We ran r2SCAN+rVV10 on Cs2ZnTiSe4 (Fddd, #70) and found that its bulk modulus B is 19 GPa.
When CsMg5H11 (P-42_1m, #113) is calculated with r2SCAN+rVV10, the density is 2.08 g cm⁻³, the signed distance to the hull of all other phases (positive above) is 40 meV atom⁻¹ and the cohesive energy (E_coh) is 2.35 eV/atom.